DFT results

| compound | space group | system | functional | remark | Epl of the lowest plasmon mode (best-conducting or average polarization) [eV] |
|---|---|---|---|---|---|
| VCrB4 | P6/mmm | - | r2SCAN, for the best-conducting or the mean polarisation | above a zero of ε1 at 0.73 eV that is too damped to count | 10.05 |
| orthorhombic perovskite CaO3Ru | - | - | r2SCAN, for the best-conducting or the mean polarisation | - | 1.36 |
| Co2Ga3Mn | P4/mmm | - | r2SCAN, for the best-conducting or the mean polarisation | above a zero of ε1 at 1.60 eV that is too damped to count | 18.21 |
| Y2Te | I4/mmm | wavelength: 633, thickness: 10 | PBEsol, for the best-conducting or the mean polarisation | above a zero of ε1 at 2.67 eV that is too damped to count | 14.50 |
| BFeTb | P4/nmm | - | r2SCAN, for the best-conducting or the mean polarisation | above a zero of ε1 at 1.44 eV that is too damped to count | 15.18 |
| CNbTa3 | C2/m | - | r2SCAN, for the best-conducting or the mean polarisation | above a zero of ε1 at 2.94 eV that is too damped to count | 22.02 |
| Al4Ca | I4/mmm | - | r2SCAN, for the best-conducting or the mean polarisation | above a zero of ε1 at 1.47 eV that is too damped to count | 13.46 |
| Sb4Ta5 | I4/m | - | r2SCAN+rVV10, for the best-conducting or the mean polarisation | above a zero of ε1 at 0.42 eV that is too damped to count | 19.28 |
| AgAl3Y2 | Cm | wavelength: 633, thickness: 10 | PBEsol, for the best-conducting or the mean polarisation | above a zero of ε1 at 1.07 eV that is too damped to count | 12.87 |
| V2Fe3Si | I41/amd | - | r2SCAN, for the best-conducting or the mean polarisation | above a zero of ε1 at 0.47 eV that is too damped to count | 19.28 |
| IrSr3 | Cmcm | wavelength: 800, thickness: 10 | r2SCAN, for the best-conducting or the mean polarisation | above a zero of ε1 at 1.40 eV that is too damped to count | 6.20 |
| α-SeTi2 | - | - | r2SCAN+rVV10, for the best-conducting or the mean polarisation | above a zero of ε1 at 1.03 eV that is too damped to count | 20.40 |